Compound; Case; Method; Theoretical Γ-point band gap (96-atom sheet supercell) [eV]
one CH4 molecule on free-standing monolayer h-BN with a triangular nine-atom hole (six B and three N) whose 9 rim atoms each carry one H; in its physisorption well; HSE06-D3(BJ) on r2SCAN+rVV10 geometries; 5.34